optB86b-vdW gives ZrS2 under ZrSSe (Se-Zr-S from the bottom), AbC CaB-stacked bilayer (sites lettered from the bottom, anions in capitals, strained to a common lattice) (remark: not checked against measurements; sensitive to the choice of valence shells) a stacking energy relative to AbC AbC of 82.36 meV per unit cell and an interlayer separation measured between the facing planes of atoms of 3.527 angstrom.